Computed values

## polar orthorhombic (Pca21) HfO2 with Mg on 3.12% of the cation sites and compensating vacancies on 1.56% of the O sites, stress-free, one quasi-random Hf31MgO63 cell, lowest unconstrained path found for polarization reversal in 32 formula units
DFT-PBEsol results
remark: not checked against measurements
ferroelectric switching barrier: 53.4 meV per formula unit

## vacancy-compensated Al-doped Pca2₁ ZrO₂, Al on 6.25% of cation sites and vacancies on 1.56% of O sites, (111) epitaxial film, +1% biaxial strain, alloy modeled by one Zr₃₀Al₂O₆₃ SQS, polarization reversal of 32 formula units along the lowest path found without constraints
DFT-PBEsol results
remark: not checked against measurements
ferroelectric switching barrier: 26.0 meV per formula unit

## wurtzite-type Al₀.₇₅Sc₀.₂₅N with yttrium substituted on 16.7% of the cation sites, σ = 0, Al₂₈Sc₁₂Y₈N₄₈ SQS (one configuration), homogeneous P reversal, wurtzite → h-BN-like → inverted wurtzite
DFT-PBEsol results
remark: not checked against measurements
ferroelectric switching barrier: 79.8 meV per formula unit
total energy change on polarization reversal with the dopant configuration frozen: -1.6 meV per formula unit

## wurtzite AlN co-doped with Ca (8.33% of cation sites) and Si (8.33% of cation sites), (0001) epitaxial film, 0% biaxial strain, alloy modeled by one Al₄₀Ca₄Si₄N₄₈ SQS, polarization reversal of 48 formula units along the lowest path found without constraints
DFT-r2SCAN results
remark: not checked against measurements
ferroelectric switching barrier: 77.3 meV per formula unit